## Be–Ar pair (neutral atoms, isolated), lowest-lying state found, measured from the free-atom dissociation limit
scalar-relativistic ωB97M-V results
remark: not checked against measurements
interaction energy (0.3 Å apart): 809.3 eV
interaction energy (0.35 Å apart): 568.3 eV
interaction energy (0.4 Å apart): 409.5 eV
interaction energy (0.45 Å apart): 303.3 eV
interaction energy (0.5 Å apart): 231.2 eV
interaction energy (0.6 Å apart): 145.8 eV

## Te–Ba pair (neutral atoms, isolated), lowest-lying state found, measured from the free-atom dissociation limit
scalar-relativistic ωB97M-V results
remark: not checked against measurements
interaction energy (2.4 Å apart): -1.112 eV
interaction energy (2.6 Å apart): -2.619 eV

## S–I pair (neutral atoms, isolated), lowest-lying state found, measured from the free-atom dissociation limit
scalar-relativistic CCSD(T) results
remark: not checked against measurements
interaction energy (1 Å apart): 154.6 eV
interaction energy (1.1 Å apart): 105.9 eV
interaction energy (1.2 Å apart): 71.98 eV
interaction energy (1.3 Å apart): 47.91 eV
interaction energy (1.4 Å apart): 30.94 eV
interaction energy (1.5 Å apart): 19.23 eV

## an isolated pair of neutral N and P atoms, lowest electronic state found, relative to the separate atoms
scalar-relativistic Hartree-Fock results
remark: not checked against measurements
interaction energy (0.8 Å apart): 71.36 eV
interaction energy (0.9 Å apart): 39.88 eV
interaction energy (1 Å apart): 20.21 eV
interaction energy (1.1 Å apart): 8.766 eV
interaction energy (1.2 Å apart): 2.496 eV
interaction energy (1.3 Å apart): -0.585 eV

## As–Hf pair (neutral atoms, isolated), lowest-lying state found, measured from the free-atom dissociation limit
scalar-relativistic MP2 results
remark: not checked against measurements; lacks spin-orbit coupling, which matters here
interaction energy (1.8 Å apart): 1.457 eV
interaction energy (2 Å apart): -2.493 eV

## Ca–As pair (neutral atoms, isolated), lowest-lying state found, measured from the free-atom dissociation limit
scalar-relativistic MP2 results
remark: not checked against measurements; less sure, as one determinant describes the pair poorly
interaction energy (2.4 Å apart): -0.116 eV

## Ca–Ag pair (neutral atoms, isolated), lowest-lying state found, measured from the free-atom dissociation limit
scalar-relativistic PBE0 results
remark: not checked against measurements
interaction energy (0.25 Å apart): 9752.2 eV
interaction energy (0.3 Å apart): 6500.2 eV
interaction energy (0.35 Å apart): 4376.8 eV
interaction energy (0.4 Å apart): 3062.8 eV
interaction energy (0.45 Å apart): 2214.4 eV
interaction energy (0.5 Å apart): 1641.6 eV

## Mo–Pb pair (neutral atoms, isolated), lowest-lying state found, measured from the free-atom dissociation limit
scalar-relativistic PBE0 results
remark: not checked against measurements
interaction energy (0.9 Å apart): 461.7 eV
interaction energy (1 Å apart): 292.1 eV

## Mn–Rb pair (neutral atoms, isolated), lowest-lying state found, measured from the free-atom dissociation limit
scalar-relativistic ωB97M-V results
remark: not checked against measurements
interaction energy (0.6 Å apart): 868.7 eV
interaction energy (0.7 Å apart): 515.1 eV
interaction energy (0.8 Å apart): 308.4 eV
interaction energy (0.9 Å apart): 187.1 eV
interaction energy (1 Å apart): 119.4 eV
interaction energy (1.1 Å apart): 76.97 eV

## an isolated pair of neutral C and La atoms, lowest electronic state found, relative to the separate atoms
scalar-relativistic PBE0 results
remark: not checked against measurements
interaction energy (1.6 Å apart): -3.198 eV

## Nb–Sb pair (neutral atoms, isolated), lowest-lying state found, measured from the free-atom dissociation limit
scalar-relativistic ωB97M-V results
remark: not checked against measurements
interaction energy (1.4 Å apart): 50.08 eV
interaction energy (1.5 Å apart): 33.22 eV
interaction energy (1.6 Å apart): 21.49 eV
interaction energy (1.8 Å apart): 8.162 eV
interaction energy (2 Å apart): 1.564 eV
interaction energy (2.2 Å apart): -1.204 eV

## K–Tl pair (neutral atoms, isolated), lowest-lying state found, measured from the free-atom dissociation limit
scalar-relativistic Hartree-Fock results
remark: not checked against measurements; lacks spin-orbit coupling, which matters here
interaction energy (2.8 Å apart): 0.588 eV
interaction energy (3 Å apart): 0.209 eV